DFT results

We ran r2SCAN ΔSCF on r2SCAN+rVV10 geometries on a surface Hf atom (bonded to 6 O, and to O of the adsorbate; 1.6 Å below the adsorbate-free surface's top heavy atom; one of 3 alike) beside intact adsorbed Mo(CO)6 on hydroxylated (-111) face of monoclinic-phase HfO2 bearing 2.3 terminal and 2.3 bridging OH groups per square nanometer (coverage 0.76 per nm²) (remark: its lab check passed, but had no case like this; a bond of the surface opens; less sure for a transition metal in a compound) and found that its core-level Hf 4f7/2 binding-energy shift (relative to the substrate's own line) is 0.08 eV, its initial-state part of the Hf 4f7/2 shift (relative to the substrate's own line) is 0.06 eV and its final-state (screening) part of the Hf 4f7/2 shift (relative to the substrate's own line) is 0.02 eV.